Calculated properties

crystal	system	method	remark	result
amorphous Si3N4 surface with 4.3 F atoms and 4.3 NH groups per nm²	reaction aniline → NHPh* + H* (by N-H scission, opening one of the surface's Si-N bonds), A = 1.16 nm², P = 10 Pa	transition-state theory on r2SCAN+rVV10	this method missed its lab check on sticking probabilities; its edge-sharing tetrahedra may be unusually reactive; one patch of a glass that a learned potential made; the product can fall back, so it assumes a further step that takes 1 s; the slab has a lower form	log₁₀ of the net reaction rate per surface site (s⁻¹) at 150 °C, side reactions ignored -5.0; log₁₀ of the net reaction rate per surface site (s⁻¹) at 250 °C, side reactions ignored -4.3; log₁₀ of the net reaction rate per surface site (s⁻¹) at 350 °C, side reactions ignored -4.5; log₁₀ of the net reaction rate per surface site (s⁻¹) at 450 °C, side reactions ignored -5.8
bare W(110) surface	reaction MoOCl4 → MoOCl3* + Cl* at a full inhibitor layer of (dimethylamino)trimethylsilane (bound by SiMe3(NMe2) → SiC5H14N* + ½ H2; 2.0 per nm²), less one molecule per cell,, A = 1.48 nm², P = 10 Pa	transition-state theory on optB88-vdW//r2SCAN+rVV10	not checked against measurements; its electronic state is in doubt; with estimated vibrations	log₁₀ of the net reaction rate per surface site (s⁻¹) at 250 °C, side reactions ignored 4.2; log₁₀ of the net reaction rate per surface site (s⁻¹) at 400 °C, side reactions ignored 4.1; log₁₀ of the net reaction rate per surface site (s⁻¹) at 550 °C, side reactions ignored 4.1
amorphous SiO2 with 4.1 OH per nm²	reaction [C2F3O2]* + MoCl5 → Cl* + [C2F3O2]MoCl4 at a full inhibitor layer of CF3COOH (bound by CF3COOH + OH* → C2O2F3* + H2O; 3.4 per nm²), 1.45 nm² cell, gas at 10 Pa	transition-state theory on r2SCAN+rVV10	not checked against measurements; one patch of a glass that a learned potential made; the slab has a lower form; with estimated vibrations	log₁₀ of the net reaction rate per surface site (s⁻¹) at 250 °C, side reactions ignored -12.7; log₁₀ of the net reaction rate per surface site (s⁻¹) at 400 °C, side reactions ignored -10.0; log₁₀ of the net reaction rate per surface site (s⁻¹) at 550 °C, side reactions ignored -8.2
bare Ru(0001) surface	reaction Ru(C6H6)(chd) → C12H13Ru* + H* (by C-H scission; Ru(C6H6)(chd) = (benzene)(1,3-cyclohexadiene)ruthenium) at a full inhibitor layer of (dimethylamino)trimethylsilane (bound by SiMe3(NMe2) → SiC5H14N* + ½ H2; 1.9 per nm²), A = 1.57 nm², P = 10 Pa	transition-state theory on optB88-vdW//r2SCAN+rVV10	not checked against measurements; assumes that the H is carried off; the inhibitors move aside, over an unknown barrier; with estimated vibrations	log₁₀ of the net reaction rate per surface site (s⁻¹) at 150 °C, side reactions ignored 2.7; log₁₀ of the net reaction rate per surface site (s⁻¹) at 250 °C, side reactions ignored 2.0; log₁₀ of the net reaction rate per surface site (s⁻¹) at 350 °C, side reactions ignored 1.5